DFT results

LaGaF6 (space group Fm-3m, cubic)
functional: r²SCAN
bulk modulus: 85 GPa

Bi2Si2O7 (space group C2/m)
functional: r²SCAN+SOC
valence spin splitting: 0.00 meV
valence spin splitting coefficient α: 0.00 eV Å
conduction spin splitting: 0.00 meV
conduction spin splitting coefficient α: 0.00 eV Å

ZrWMoO8 (space group P3m1, trigonal)
functional: r²SCAN+rVV10
electrons per atom (filled shells, O 2p): 4.8
band centre from the valence band top (filled shells, O 2p): -1.90 eV

CaZnF5 (space group C2/c, monoclinic)
functional: r²SCAN
volume: 14.2 Å³/atom

C18H20N4O6 (space group P-1, triclinic)
functional: r²SCAN+rVV10
nearest neighbours (H–N): 1.03 Å
nearest neighbours (H–O): 1.06 Å
nearest neighbours (C–H): 1.08 Å
nearest neighbours (C–O): 1.22 Å
nearest neighbours (C–N): 1.34 Å

TiIrPtAl (space group I-4m2, tetragonal)
functional: r²SCAN
states at the Fermi level: 0.13 per eV per atom

AgZn2GaSe4 (space group I-42m)
functional: r²SCAN
mean Bader basin volume (Ag): 23.1 Å³
mean Bader basin volume (Zn): 14.9 Å³
mean Bader basin volume (Ga): 14.6 Å³
mean Bader basin volume (Se): 30.7 Å³

Cs2PdI2Br2 (space group Pmm2, orthorhombic)
functional: r²SCAN+SOC
valence spin splitting: 0.00 meV
conduction spin splitting: 0.00 meV